First-principles data

| Formula | Space group | System | Method | Distance from the Gd atom to its nearest neighbour, Sb (charge +2) [Å] | Displacement of the Gd atom from the lattice site (charge +2) [Å] | Distance from the Gd atom to its nearest neighbour, Sb (charge 0) [Å] | Displacement of the Gd atom from the lattice site (charge 0) [Å] |
|---|---|---|---|---|---|---|---|
| AlSb | F-43m | Gd on Al's site | DD-RSH-CAM | 3.03 | 1.25 | 2.92 | 1.79 |